{"compound": "non-crystalline In–Ga–Zn oxide with [In]:[Ga]:[Zn] = 2:2:1", "system": "O atom (bonded to 3 Ga; 2.68 Å from the defect) at interstitial H (charge -1; as H on metal; nearest metals Ga at 1.8 Å, In at 2.0 Å, In at 2.7 Å, In at 3.0 Å and Ga at 3.0 Å)", "method": "r2SCAN", "remark": "such values missed their lab check; a learned potential made the glass; usually not the lowest form at this charge", "¹⁷O quadrupolar coupling constant C_Q [MHz]": 5.67, "quadrupolar asymmetry parameter ηQ": 0.41}
{"compound": "H-covered 4H-SiC(11-20)", "system": "reaction SiHCl(g) + H* → SiH2Cl* (insertion in a surface bond) at a surface Si atom, 1.07 nm² cell", "method": "r2SCAN+rVV10", "remark": "not checked against measurements", "ΔE‡ (from the adsorbed state) [eV]": 0.29, "ΔETS with reactants at infinite separation as reference [eV]": -0.54, "activation energy of the reverse reaction [eV]": 1.63}
{"compound": "methylated amorphous SiO2 (a model of SiOCH), with 2.8 Si-CH3 and 1.4 OH per nm²", "system": "RuO4 adsorbed on a full inhibitor layer of HCOOH (bound by HCOOH + OH* → CHO2* + H2O; 1.4 per nm²), 1.45 nm² cell", "method": "HSE06-D3(BJ)//r2SCAN+rVV10", "remark": "not checked against measurements; one patch of a glass that a learned potential made; the slab may have a lower form", "adsorption energy for molecular (undissociated) adsorption, negative if favorable [eV]": -0.60}
{"compound": "CH2C(O)CHC(CH2)O* + O* -> CH2C(O)CHC(CH)O* + OH* on Mo (111)", "method": "harmonic transition-state theory on rev-vdW-DF2", "remark": "this method missed its lab check on barriers", "base-10 logarithm of the per-site forward rate constant in s⁻¹ at 200 °C and unit coverages": 0.0, "base-10 logarithm of the per-site forward rate constant in s⁻¹ at 300 °C and unit coverages": 2.3, "base-10 logarithm of the per-site forward rate constant in s⁻¹ at 400 °C and unit coverages": 3.9, "log₁₀(k_−1/s⁻¹), reverse step, per site with θ = 1 for each reacting adsorbate, T = 300 °C": 7.5}
{"compound": "gaseous RhMeCl2⁺", "system": "doublet, cation of: dichloro(methyl)rhodium", "method": "ωB97X-D3(BJ)", "remark": "a ground state's spin is unsure", "Rh-C internuclear distance [Å]": 1.993, "shortest central atom–ligand distance d(Rh–Cl) [Å]": 2.103, "longest Rh–Cl distance from the central atom to a ligand [Å]": 2.123, "C-Rh-Cl bond angle [deg]": 99, "angle Cl-Rh-Cl [deg]": 103}
{"compound": "the gas-phase protolysis InCl3 + HI → InCl2I + HCl", "method": "ωB97X-D3(BJ)", "r_In–I (new bond in product 1) [Å]": 2.58, "Mayer bond index for the In-I bond formed in the first product": 1.14, "Hirshfeld charge of In in the first product [e]": 0.58, "newly formed H–Cl bond distance in product 2 [Å]": 1.28, "Mayer bond index for the H-Cl bond formed in the second product": 0.99}
{"compound": "β-ZrF4(100) with one ZrF4 adunit", "system": "reaction Zr* + 4 F* + 4 CH4(g) → Zr(CH3)4(g) + 4 HF(g) at the added Zr atom (originally bonded to 6 F), surface unit cell of 1.54 nm²", "method": "rev-vdW-DF2//r2SCAN+rVV10", "remark": "r2SCAN+rVV10 missed its lab check on which materials etch", "ΔE_overall per atom removed [eV]": 11.16}
{"compound": "ordered Hf0.5Zr0.5O2", "space_group": "P21, no. 4", "system": "Gd-on-Zr substitution, ordered alloy", "method": "r2SCAN with HSE06 band edges + a polaron self-interaction correction", "remark": "a charge may not be stable; this method missed its lab check on levels", "zero-phonon line energy E_ZPL for capture of an electron by the defect with charge 0 [eV]": 4.94, "lattice reorganization energy λ (e⁻ capture, initial q = 0) [eV]": 1.05, "mean phonon energy Eph for capture of an electron by the 0 charge state [meV]": 51, "lower bound on the HR factor for electron capture at charge 0": 20.6, "classical barrier for electron capture by multiphonon emission at a center of charge 0 [eV]": 3.60, "emission FWHM at room temperature for electron capture in charge state 0 [eV]": 0.63}
{"compound": "gas-phase reaction PMe2(OtBu) → PMe2 + OtBu", "method": "PBE0-D3(BJ)", "remark": "not checked against measurements", "bond-breaking enthalpy at 298 K [kJ/mol]": 337.5, "entropy of reaction at 298 K and 1 bar [J/(mol K)]": 189}
{"compound": "gaseous AlMe(OiPr)", "system": "name: isopropoxo(methyl)aluminium", "method": "ωB97M-V//ωB97X-D3(BJ)", "Al 3s character of the orbital vacated on vertical ionization [%]": 36, "Al 3p character of the orbital vacated on vertical ionization [%]": 30, "C 2p character of the orbital vacated on vertical ionization [%]": 12, "O 2p character of the orbital vacated on vertical ionization [%]": 8, "share of the vertical-ionization hole orbital not accounted for by the isolated atoms' occupied shells [%]": 7, "r_rms (ionized orbital, vertical ionization) [Å]": 1.8}
{"compound": "ScAuAl", "space_group": "P-62c, no. 190", "system": "structure optimized with r2SCAN", "method": "HSE06", "ρλ along the a axis at constant λ [×10⁻¹⁶ Ω m²]": 41.3, "ρ₀λ product along c (constant mean free path approximation) [×10⁻¹⁶ Ω m²]": 17.9, "ρλ product (constant mean free path, from the direction-averaged conductivity) [×10⁻¹⁶ Ω m²]": 28.7}
{"compound": "InGaZnO4", "space_group": "P2/m, no. 10", "system": "vanadium-on-Ga substitution, Ga and Zn ordered in rows, charge +1, spin 1/2, about Cs symmetry, nucleus: In with 6 O at 2.14 to 2.22 Å, 3.63 Å from the atom with the most spin, mean of 2 alike", "method": "r2SCAN on HSE06 geometries", "remark": "the isotropic part lacks core polarization", "A_iso(¹¹⁵In) [MHz]": 71.8, "axial hyperfine parameter b for indium-115 (with A∥ = a + 2b) [MHz]": 2.36}
{"compound": "the first transition state in the aqueous oxidation of the Ge-H bond of Ge(SiH3)F2-H (a cluster model of SiGe) by H2O2", "system": "3 further explicit waters, etchant at 1 mol/L, multistep oxidation; at this point: Ge-O forms and H transfer", "method": "B3LYP-D4/C-PCM", "Ge(central)–H(leaving) bond length [Å]": 1.531, "imaginary frequency magnitude [cm-1]": 236, "forming Ge–O bond distance [Å]": 2.119, "∠(incoming group···central atom–leaving group) [deg]": 88}
{"compound": "gas-phase reaction In(dmamp)3 → In(dmamp)2 + dmamp", "system": "dmamp: 1-dimethylamino-2-methyl-2-propoxo", "method": "ωB97M-V//PBE0-D3(BJ)", "remark": "not checked against measurements", "bond-breaking enthalpy at 298 K [kJ/mol]": 364.3, "Gibbs free energy of reaction at 298 K and 1 bar [kJ/mol]": 290, "Gibbs free energy of reaction at 500 K and 1 bar [kJ/mol]": 238, "Gibbs free energy of reaction at 700 K and 1 bar [kJ/mol]": 187}
{"compound": "aqueous-phase conversion of [VOF4(H2O)]⁻ to [VOF4(OH)]²⁻ with release of H⁺", "method": "r2SCAN-D4/SMD//B3LYP-D4 with 12 explicit outer waters", "remark": "the same calculation in ωB97M-V/SMD missed its lab check; the method's mean absolute error on like measurements is 2.6 log units", "pKa (25 °C)": 6.2}
{"compound": "O-site F in amorphous In-Zn mixed oxide ([In]:[Zn] = 1:1)", "system": "site average", "method": "r2SCAN", "remark": "a learned potential made the glass; not checked against measurements; the sites that gave a value needn't be typical", "energy of the oxygen vacancy filling reaction with half a molecule of F2 (defect charge 0 unfilled and +1 filled, Fermi level at the conduction band minimum, negative if favoured) [eV]": -4.89}